DFT results

| Formula | Space group | System | Method | Result |
|---|---|---|---|---|
| Cl6 Cs1 Ge1 Tl1 | #149 | - | GW (G₀W₀@HSE06) | computed minimum vertical band gap 4.077 eV |
| Al3 P1 Sb2 | #156 | -1.6% uniaxial strain parallel to [0001] | r2SCAN | strain energy 2.504 meV per atom; tension-positive uniaxial stress -1.897 GPa |
| Cd1 Pd6 Pt3 Tl2 | #12 | - | MACE-MPA-0 (machine-learned potential) | θ$_D$^el 222.4 K |
| Ba1 O8 S1 Se1 Sr1 | #156 | - | r2SCAN+D3(BJ)-ATM | average volume per atom 17.6 Å^3/atom |
| Mo2 Ta3 | #166 | - | PET-OMat-S (machine-learned potential) | formation enthalpy -0.16 eV per atom |
| Ba1 K1 O6 V2 | #225 | - | HSE06 | formation enthalpy -2.41 eV per atom |
| Br5 Cs2 Mo1 O1 | #107 | -1.5% biaxial strain parallel to (001) | HSE06 | perpendicular strain ε$_⊥$ along the (001) normal 1.328 % |
| O6 Pb3 Sn1 | #148 | - | r2SCAN | unit cell dimension a 5.930 angstrom; c lattice constant 14.19 angstrom; density 9.639 g/cc; mean NN distance 2.178 angstrom |